Calculated properties

amorphous InGaZnO4 (cooled at 3 K/ps), O atom (neighbours Ga at 1.87 Å (which has 4 O), Zn at 1.97 Å (4 O), Zn at 2.00 Å (4 O), In at 2.20 Å (6 O)), defect-free, quenched sample 7 by r2SCAN ΔSCF (remark: not checked against measurements; a learned potential made the glass) -> O 1s chemical shift in binding energy, referenced to the average of all O sites in the defect-free film 0.32 eV
non-crystalline In–Ga–Zn oxide with [In]:[Ga]:[Zn] = 4:2:3, O atom (neighbours Ga at 1.94 Å (which has 5 O), Zn at 1.96 Å (4 O), In at 2.21 Å (6 O), In at 2.25 Å (5 O); 2.45 Å from the defect) at an O vacancy (charge 0; the missing O was bonded to 3 In and 1 Zn; nearest metals In at 1.9 Å, In at 2.2 Å, Zn at 2.3 Å, In at 2.3 Å and Zn at 3.2 Å) by HSE06 ΔSCF on r2SCAN geometries (remark: not checked against measurements; a learned potential made the glass; it may ionize in a larger cell) -> O 1s chemical shift in binding energy, referenced to the average of all O sites in the defect-free film -0.23 eV
non-crystalline In–Ga–Zn oxide with [In]:[Ga]:[Zn] = 1:1:2, O atom (neighbours Ga at 1.95 Å (which has 4 O), Zn at 2.05 Å (4 O), Ga at 2.14 Å (3 O), Ga at 2.19 Å (5 O); 2.92 Å from the defect) at an O vacancy (charge 0; the missing O was bonded to 2 Ga and 1 Zn; nearest metals Ga at 1.5 Å, Ga at 1.8 Å, Ga at 3.2 Å, Zn at 3.3 Å and Zn at 3.4 Å) by LAK ΔSCF on r2SCAN geometries (remark: not checked against measurements; a learned potential made the glass; includes a lasting rearrangement of the glass) -> O 1s chemical shift in binding energy, referenced to the average of all O sites in the defect-free film 0.78 eV
amorphous In-Ga-Zn oxide (In:Ga:Zn = 3:1:2), O atom (neighbours Ga at 1.82 Å (which has 4 O), Zn at 1.91 Å (4 O), In at 2.13 Å (6 O)), defect-free, quenched sample 7 by LAK ΔSCF on r2SCAN geometries (remark: not checked against measurements; a learned potential made the glass) -> O 1s chemical shift in binding energy, referenced to the average of all O sites in the defect-free film 0.14 eV
amorphous indium-gallium oxide (1:1 In:Ga), O atom (neighbours Ga at 1.84 Å (which has 4 O), Ga at 1.85 Å (4 O), In at 2.39 Å (4 O); 3.16 Å from the defect) at an O vacancy holding one H (charge -1; as H on metal; the missing O was bonded to 3 In; nearest metals In at 1.6 Å, In at 2.1 Å, Ga at 3.1 Å, In at 3.5 Å and In at 3.6 Å) by LAK ΔSCF on r2SCAN geometries (remark: not checked against measurements; a learned potential made the glass; it may ionize in a larger cell; metals trap two of the electrons, and in HSE06 such forms are almost never as stable as charge +1; without the cell's charged background, about 0.2 eV higher per unit of positive charge) -> O 1s chemical shift in binding energy, referenced to the average of all O sites in the defect-free film -0.15 eV
Mo(110)/a-SiO2/Mo(110) MIM structure with 1.8 added oxygen atoms per nm², O atom (bonded to 2 Si at 1.62 to 1.63 Å with an angle of 126°; 4.2 Å into the amorphous SiO2 from the electrode's outer plane) in a stack by LAK ΔSCF on r2SCAN geometries (remark: atoms' shifts narrowly missed their lab check; one small model of the interface; the stack has a lower, rebuilt form; the shift's zero is unsure by a few tenths of an eV) -> O 1s binding energy shift relative to the average in amorphous SiO2 at 3 to 5.5 Å from the metal 0.07 eV
Si4O5N2/Si(001) interface, O atom (bonded to 2 Si at 1.64 Å with an angle of 176°; 1.0 Å from the defect's centre; 1.0 Å into the Si from the interface) at a Si vacancy (charge -2; 0.6 Å into the Si from the interface) in a stack by r2SCAN ΔSCF on HSE06 geometries (remark: atoms' shifts narrowly missed their lab check; one small model of the interface; atoms move off their sites) -> O 1s BE shift vs. the same atom without the defect -1.31 eV
α-quartz silica in P3221, V(Si)–As(Si), charge -3, atom: O with 1 As at 1.61 Å, 1.6 Å from the defect by HSE06 ΔSCF on r2SCAN geometries (remark: such values missed their lab check; an unsure alignment) -> ΔEB(O 1s) relative to the perfect crystal -3.67 eV
HfO2 on Ge(001), O atom (bonded to 1 Ge at 1.73 Å and 1 Hf at 2.14 Å with an angle of 135°; 1.2 Å into the amorphous HfO2 from the interface) in a stack by HSE06 ΔSCF (remark: atoms' shifts narrowly missed their lab check; one small model of the interface) -> O 1s XPS peak shift towards higher binding energy from the average position inside the amorphous HfO2 -0.07 eV
clean α-Al2O3(0001), O atom (in CHO2; bonded to C, and to Al of the surface) of reacted HCOOH (split into CHO2 (on Al) and H (on O)), surface coverage 0.73 nm⁻² by HSE06 ΔSCF on r2SCAN+rVV10 geometries (remark: not checked against measurements; other products may be lower) -> O 1s CLS vs. C-bonded O in gas-phase HCOOH -1.65 eV
amorphous In-Zn oxide (In:Zn = 1:1), O atom (neighbours Zn at 2.00 Å (which has 4 O), Zn at 2.01 Å (4 O), In at 2.09 Å (5 O), In at 2.25 Å (6 O)), defect-free, quenched sample 4 by LAK ΔSCF on r2SCAN geometries (remark: not checked against measurements; a learned potential made the glass) -> O 1s chemical shift in binding energy, referenced to the average of all O sites in the defect-free film 0.07 eV
HfO2/Si(001) interface, O atom (bonded to 3 Hf at 2.03 to 2.16 Å; 7.2 Å into the amorphous HfO2 from the interface) in a stack by r2SCAN ΔSCF on HSE06 geometries (remark: atoms' shifts narrowly missed their lab check; one small model of the interface) -> O 1s XPS peak shift towards higher binding energy from the average position inside the amorphous HfO2 -0.22 eV
non-crystalline In–Ga–Zn oxide with [In]:[Ga]:[Zn] = 4:1:1, O atom (neighbours In at 2.10 Å (which has 5 O), In at 2.20 Å (6 O), In at 2.24 Å (6 O), In at 2.25 Å (6 O); 2.66 Å from the defect) at interstitial H (charge -1; as H on metal; nearest metals Zn at 1.7 Å, In at 2.3 Å, In at 2.4 Å, In at 2.5 Å and In at 3.0 Å) by LAK ΔSCF on r2SCAN geometries (remark: not checked against measurements; a learned potential made the glass; usually not the lowest form at this charge; includes a lasting rearrangement of the glass; without the cell's charged background, about 0.2 eV higher per unit of positive charge) -> O 1s chemical shift in binding energy, referenced to the average of all O sites in the defect-free film 0.17 eV
silicon (100) surface in the 2×1 reconstruction with one hydrogen atom bonded to each dimer atom, O atom (in C11H21O2; bonded to C, and to Si of the surface; accepting an H bond from O) of reacted 2,2,6,6-tetramethyl-3,5-heptanedione (enol) (turned into C11H21O2 (with H from the slab, on Si)), surface coverage 0.42 nm⁻² by r2SCAN ΔSCF on r2SCAN+rVV10 geometries (remark: not checked against measurements; other products may be lower) -> core-level O 1s binding-energy shift (relative to O bonded to C in gaseous Hthd) -0.62 eV, initial-state part of the O 1s shift (relative to O bonded to C in gaseous Hthd) 0.90 eV, final-state (screening) part of the O 1s shift (relative to O bonded to C in gaseous Hthd) -1.52 eV
ordered Hf0.5Zr0.5O2 in Pc, Ga(Hf), polar orthorhombic phase, Hf and Zr in alternate (001) planes, charge -1, atom: O with 1 Ga at 2.10 Å, 2 Zr at 2.11 to 2.26 Å and 1 Hf at 2.29 Å, 2.1 Å from the defect by HSE06 ΔSCF on r2SCAN geometries (remark: such values missed their lab check) -> O 1s BE shift referenced to the same crystallographic site in the pristine host -0.50 eV, O 1s core-level binding energy shift relative to the average over O sites in the perfect crystal -0.25 eV
amorphous indium-gallium oxide (1:2 In:Ga), O atom (of a hydroxyl; neighbours In at 2.16 Å (which has 6 O), In at 2.20 Å (5 O), Ga at 2.26 Å (6 O); H at 0.989 Å; 0.99 Å from the defect) at interstitial H (charge +1; as a hydroxyl; nearest metals Ga at 2.3 Å, In at 2.5 Å, In at 2.5 Å, Ga at 2.7 Å and Ga at 2.9 Å) by HSE06 ΔSCF on r2SCAN geometries (remark: a learned potential made the glass; without the cell's charged background, about 0.2 eV higher per unit of positive charge) -> O 1s chemical shift in binding energy, referenced to the average of all O sites in the defect-free film 1.20 eV